- atomic H adsorbed on Si(100)-(2×1), with one OH and one H on each dimer, and every OH on the same side of the row, coverage 0.85 per nm²: r2SCAN+rVV10 (remark: a bond of the surface opens) surface deformation energy 2.21 eV, interaction energy between the distorted adsorbate and distorted surface -3.51 eV, nonlocal vdW term of the adsorption energy -0.05 eV, adsorption ΔZPE 0.19 eV, highest-frequency harmonic mode of the adsorbate 2123 cm^-1
- dissociative ionization of gaseous YI₂(OH) by electron impact to give YI₂ + OH⁺ + 2 e⁻: ωB97M-V//ωB97X-D3(BJ) (remark: not checked against measurements) thermodynamic energy threshold E_thr at 0 K 18.65 eV
- wurtzite ZnO with Sr on 25% of the cation sites, stress-free, one quasi-random Zn36Sr12O48 cell, single domain: PBEsol (remark: not checked against measurements) piezoelectric stress coefficient e33 1.40 C/m², piezoelectric stress coefficient e31 -0.70 C/m², piezoelectric stress coefficient e15 -0.53 C/m², effective piezoelectric stress coefficient e31,f of a clamped film -1.55 C/m²
- interstitial H near the interface of nitrided SiO2 on 4H-SiC(11-20), amorphous SiO₂ layer, 5.5 Å away from interface 1, bonded to 1 oxygen when the charge is +1 and to 1 silicon when it is -1: r2SCAN (remark: one site in one model; shallow levels aren't counted; its depth differs with its charge) q(E_F = E_VBM), 4H-SiC 1 e, q(E_F = E_C), 4H-SiC -1 e